{"formula": "rhombohedral B₇N₄P₃", "sg": "R3m", "case": "biaxial ε∥ = -1.5%, (0001) plane", "xc": "DFT (PBEsol)", "mean atomic volume [Å³/atom]": 8}